Computed values

According to r²SCAN+U, NiFeTeO6 (space group P4_2nm, No. 102) has a rms displacement at 298 K (O, c) of 0.068 Å and a rms displacement at 298 K (O, perpendicular to c) of 0.080 Å.
At the r2SCAN level, Sr2HfSnO6 (space group P21/c) shows a rms displacement at 298 K (Sr, a) of 0.081 Å, a rms displacement at 298 K (Sr, b) of 0.087 Å, a rms displacement at 298 K (Sr, c) of 0.082 Å, a rms displacement at 298 K (Hf, a) of 0.054 Å, a rms displacement at 298 K (Hf, b) of 0.054 Å and a rms displacement at 298 K (Hf, c) of 0.054 Å.
According to r²SCAN+U, Sr3CuFe2O8 (space group Pmm2, No. 25) has a rms displacement at 298 K (Sr, a) of 0.077 Å, a rms displacement at 298 K (Sr, b) of 0.079 Å, a rms displacement at 298 K (Sr, c) of 0.081 Å, a rms displacement at 298 K (Cu, a) of 0.063 Å, a rms displacement at 298 K (Cu, b) of 0.060 Å and a rms displacement at 298 K (Cu, c) of 0.082 Å.
At the r2SCAN level, MnFe3Al4 (space group P4/mmm, No. 123) shows a rms displacement at 298 K (Mn, c) of 0.070 Å, a rms displacement at 298 K (Mn, perpendicular to c) of 0.064 Å, a rms displacement at 298 K (Fe, c) of 0.063 Å, a rms displacement at 298 K (Fe, perpendicular to c) of 0.075 Å, a rms displacement at 298 K (Al, c) of 0.075 Å and a rms displacement at 298 K (Al, perpendicular to c) of 0.069 Å.
At the r²SCAN+U level, CrVAsO6 (space group P4_2nm, No. 102) shows a rms displacement at 298 K (Cr, c) of 0.048 Å, a rms displacement at 298 K (Cr, perpendicular to c) of 0.051 Å, a rms displacement at 298 K (V, c) of 0.049 Å, a rms displacement at 298 K (V, perpendicular to c) of 0.056 Å, a rms displacement at 298 K (As, c) of 0.047 Å and a rms displacement at 298 K (As, perpendicular to c) of 0.050 Å.
At the r2SCAN level, leningradite PbCu3V2O8Cl2 shows a rms displacement at 298 K (Pb, a) of 0.139 Å, a rms displacement at 298 K (Pb, b) of 0.093 Å, a rms displacement at 298 K (Pb, c) of 0.123 Å, a rms displacement at 298 K (Cu, a) of 0.091 Å, a rms displacement at 298 K (Cu, b) of 0.108 Å and a rms displacement at 298 K (Cu, c) of 0.077 Å.
At the r²SCAN+U level, Li3MnO4 (space group Pmn21) shows a rms displacement at 298 K (O, a) of 0.092 Å, a rms displacement at 298 K (O, b) of 0.093 Å and a rms displacement at 298 K (O, c) of 0.099 Å.
According to r²SCAN+rVV10, Ba(OH)2·3H2O (space group Pnma, No. 62) has a rms displacement at 298 K (Ba, a) of 0.106 Å, a rms displacement at 298 K (Ba, b) of 0.116 Å, a rms displacement at 298 K (Ba, c) of 0.106 Å, a rms displacement at 298 K (O, a) of 0.136 Å, a rms displacement at 298 K (O, b) of 0.133 Å and a rms displacement at 298 K (O, c) of 0.138 Å.
At the r²SCAN+rVV10 level, ScOCl (space group Pmmn, No. 59) shows a rms displacement at 298 K (Sc, a) of 0.071 Å, a rms displacement at 298 K (Sc, b) of 0.071 Å, a rms displacement at 298 K (Sc, c) of 0.103 Å, a rms displacement at 298 K (O, a) of 0.076 Å, a rms displacement at 298 K (O, b) of 0.069 Å and a rms displacement at 298 K (O, c) of 0.111 Å.
According to r²SCAN+rVV10, BaCaZnSb2 (space group Cmc2_1, No. 36) has a rms displacement at 298 K (Ba, a) of 0.105 Å, a rms displacement at 298 K (Ba, b) of 0.102 Å, a rms displacement at 298 K (Ba, c) of 0.138 Å, a rms displacement at 298 K (Ca, a) of 0.101 Å, a rms displacement at 298 K (Ca, b) of 0.118 Å and a rms displacement at 298 K (Ca, c) of 0.098 Å.
At the r2SCAN level, Sn(PO4)F (space group Pnma) shows a rms displacement at 298 K (Sn, a) of 0.066 Å, a rms displacement at 298 K (Sn, b) of 0.064 Å, a rms displacement at 298 K (Sn, c) of 0.080 Å, a rms displacement at 298 K (P, a) of 0.083 Å, a rms displacement at 298 K (P, b) of 0.064 Å and a rms displacement at 298 K (P, c) of 0.072 Å.
According to r²SCAN+U, beta-NaFeO2 has a rms displacement at 298 K (O, a) of 0.104 Å, a rms displacement at 298 K (O, b) of 0.097 Å and a rms displacement at 298 K (O, c) of 0.108 Å.
At the r²SCAN+rVV10 level, RbAgZrSeS2 (space group P21/m) shows a rms displacement at 298 K (S, a) of 0.099 Å, a rms displacement at 298 K (S, b) of 0.087 Å and a rms displacement at 298 K (S, c) of 0.102 Å.
According to r²SCAN+U, columbite MnNb2O6 has a rms displacement at 298 K (O, a) of 0.082 Å, a rms displacement at 298 K (O, b) of 0.082 Å and a rms displacement at 298 K (O, c) of 0.078 Å.
At the r2SCAN level, Zr2Ni2InBi (space group I-42d) shows a rms displacement at 298 K (Bi, c) of 0.068 Å and a rms displacement at 298 K (Bi, perpendicular to c) of 0.066 Å.
According to r2SCAN, HfSnO4 (space group I41md) has a rms displacement at 298 K (Hf, c) of 0.052 Å, a rms displacement at 298 K (Hf, perpendicular to c) of 0.064 Å, a rms displacement at 298 K (Sn, c) of 0.049 Å, a rms displacement at 298 K (Sn, perpendicular to c) of 0.058 Å, a rms displacement at 298 K (O, c) of 0.065 Å and a rms displacement at 298 K (O, perpendicular to c) of 0.078 Å.
At the r²SCAN+U level, K2NiF4-type SrLaCoO4 (space group I4mm, No. 107) shows a rms displacement at 298 K (Sr, c) of 0.060 Å, a rms displacement at 298 K (Sr, perpendicular to c) of 0.072 Å, a rms displacement at 298 K (La, c) of 0.056 Å, a rms displacement at 298 K (La, perpendicular to c) of 0.065 Å, a rms displacement at 298 K (Co, c) of 0.055 Å and a rms displacement at 298 K (Co, perpendicular to c) of 0.047 Å.
According to r²SCAN+rVV10, Sr5SnTe6 (space group C2/m, No. 12) has a rms displacement at 298 K (Sr, a) of 0.112 Å, a rms displacement at 298 K (Sr, b) of 0.112 Å, a rms displacement at 298 K (Sr, c) of 0.112 Å, a rms displacement at 298 K (Sn, a) of 0.134 Å, a rms displacement at 298 K (Sn, b) of 0.134 Å and a rms displacement at 298 K (Sn, c) of 0.135 Å.
At the r2SCAN level, BiPtScO6 (space group P4_2nm, No. 102) shows a rms displacement at 298 K (O, c) of 0.067 Å and a rms displacement at 298 K (O, perpendicular to c) of 0.092 Å.
At the r2SCAN level, CsIO4 (space group Pnma, No. 62) shows a rms displacement at 298 K (Cs, a) of 0.190 Å, a rms displacement at 298 K (Cs, b) of 0.178 Å, a rms displacement at 298 K (Cs, c) of 0.165 Å, a rms displacement at 298 K (I, a) of 0.155 Å, a rms displacement at 298 K (I, b) of 0.172 Å and a rms displacement at 298 K (I, c) of 0.151 Å.
According to r2SCAN, Nd4O4Se3 (space group Amm2, No. 38) has a rms displacement at 298 K (Nd, a) of 0.078 Å, a rms displacement at 298 K (Nd, b) of 0.069 Å, a rms displacement at 298 K (Nd, c) of 0.079 Å, a rms displacement at 298 K (O, a) of 0.081 Å, a rms displacement at 298 K (O, b) of 0.074 Å and a rms displacement at 298 K (O, c) of 0.093 Å.
At the r2SCAN level, BaSrMg2F8 (space group I-4, No. 82) shows a rms displacement at 298 K (F, c) of 0.143 Å and a rms displacement at 298 K (F, perpendicular to c) of 0.159 Å.
At the r2SCAN level, YPt2B2C (space group I4/mmm, No. 139) shows a rms displacement at 298 K (Y, c) of 0.093 Å, a rms displacement at 298 K (Y, perpendicular to c) of 0.080 Å, a rms displacement at 298 K (Pt, c) of 0.092 Å, a rms displacement at 298 K (Pt, perpendicular to c) of 0.057 Å, a rms displacement at 298 K (B, c) of 0.078 Å and a rms displacement at 298 K (B, perpendicular to c) of 0.084 Å.
At the r2SCAN level, Ag2CdSiS4 (space group I-42m, No. 121) shows a rms displacement at 298 K (Ag, c) of 0.161 Å, a rms displacement at 298 K (Ag, perpendicular to c) of 0.202 Å, a rms displacement at 298 K (Cd, c) of 0.154 Å, a rms displacement at 298 K (Cd, perpendicular to c) of 0.132 Å, a rms displacement at 298 K (Si, c) of 0.103 Å and a rms displacement at 298 K (Si, perpendicular to c) of 0.098 Å.